Computed values

LaLu2ScO6 in #156 / MACE-MPA-0 (machine-learned potential) (remark: without LO-TO splitting) / top zone-centre optical mode: 585 cm⁻¹
FeCo2Ni4Au in Pmm2, +2% biaxial strain in the (100) plane / EAM (force field) / strain energy per atom: 3.821 meV atom⁻¹ / direction-averaged in-plane stress σ_ip (positive for tension): 2.418 GPa